Simulation summary

formula & space group & case & functional & remark & result & measured \\
\hline
Cd2Zn3O5 & Imm2, orthorhombic & - & DD-RSH-CAM & - & calculated max. energy gap near E_F 2.422 eV; calculated gap between the highest occupied and lowest unoccupied levels 2.422 eV & Cd0.4Zn0.6O (alloy, wurtzite, P63mc): optical gap = 2.95 eV (direct, electrodeposited polycrystalline film, optical transmission) \\
Zr2V3Pt & P63/mmc & (10-10) surface, 13.2 Å film & DFT (PBEsol) & - & work function 3.74 eV & - \\
CdAs2 & P4_12_12, tetragonal & (0 0 1) facet, film thickness 15.5 Å & hybrid DFT (HSE06) & - & average nearest-neighbor distance 2.483 Å; slab thickness between the outermost nuclei 13.43 Å; smallest interatomic separation 2.400 Å & - \\
Ba3HfTi2O9 & P-3m1 & Sb substituting for Ti, 1 in 6 & DFT (r2SCAN) & - & net μ_spin per cell 1 Bohr magnetons; largest single-site spin moment (m_max) 0.184 Bohr magnetons & - \\
Mg2Cu3Ge & R-3m, rhombohedral & As incorporated on the Ge sublattice, sublattice concentration 1/4 & TM & doubtful: it includes the strain energy of another functional's geometry & substitution energy 0.16 eV & - \\
Sc2MnRh3 & Cmmm, orthorhombic & (1 0 0) facet, film thickness 4.4 Å & hybrid DFT (HSE06) & - & calculated E_gap 0.00 eV & - \\
MnRhCl6 & C2 & sheet, 2 layers & PBEsol+DMFT & - & largest lasting magnetic moment of any d shell in the paramagnetic regime 4.060 Bohr magnetons; highest instantaneous on-site magnetic moment of the d electrons 4.145 Bohr magnetons & - \\
PbSnSe2 & R-3m & (11-20) surface, 6.4 Å film & optB88-vdW & doubtful: it includes the strain energy of another functional's geometry & specific surface energy 0.65 J/m^2 & - \\